Computed values

HSEsol predicts that MgCd7Te8 in F-43m (remark: without LO-TO splitting) has a highest phonon wavenumber at q = 0 (without LO–TO splitting) of 249 cm^-1.
HSE06+D3 predicts that gamma-gallium monoselenide in R3m (remark: without LO-TO splitting) has a highest phonon wavenumber at q = 0 (without LO–TO splitting) of 318 cm^-1. Measurements on it find a highest zone-centre phonon of 307.4 cm⁻¹ (γ, single crystal, 298 K, A1 mode, Raman scattering).
r²SCAN+U predicts that FeV2O6 in C2/c (remark: without LO-TO splitting) has a highest phonon wavenumber at q = 0 (without LO–TO splitting) of 951 cm^-1.
r²SCANh gives Na2HgSiSe4 in I-4 (remark: without LO-TO splitting) a highest phonon wavenumber at q = 0 (without LO–TO splitting) of 419 cm^-1.
r2SCAN meta-GGA gives Li11TiBi5 in Cm (remark: without LO-TO splitting) a highest phonon wavenumber at q = 0 (without LO–TO splitting) of 392 cm^-1.
r²SCAN0 predicts that Y3InO6 in Ia-3 (remark: without LO-TO splitting) has a highest phonon wavenumber at q = 0 (without LO–TO splitting) of 608 cm^-1.
r²SCAN+rVV10 predicts that Cu3TaTe3S in R3m (remark: without LO-TO splitting) has a highest phonon wavenumber at q = 0 (without LO–TO splitting) of 398 cm^-1.
HSEsol predicts that LaGaTe2 in R-3m (remark: without LO-TO splitting) has a highest phonon wavenumber at q = 0 (without LO–TO splitting) of 150 cm^-1.
DFT (PBEsol) gives molybdic oxide (MoO3) in Pbcn (remark: without LO-TO splitting) a highest phonon wavenumber at q = 0 (without LO–TO splitting) of 1017 cm^-1. In experiments on MoO3 (Pnma), the highest zone-centre phonon is 996 cm⁻¹ (298 K, b_u Mo-O stretch, infrared).
r²SCAN0 predicts that In4SnSe4 in Pa-3 (remark: without LO-TO splitting) has a highest phonon wavenumber at q = 0 (without LO–TO splitting) of 226 cm^-1.
r2SCAN meta-GGA gives MnGa2O4 in Fd-3m (remark: without LO-TO splitting) a highest phonon wavenumber at q = 0 (without LO–TO splitting) of 700 cm^-1.
r²SCANh predicts that CsSbTeO6 in Imma (remark: without LO-TO splitting) has a highest phonon wavenumber at q = 0 (without LO–TO splitting) of 868 cm^-1.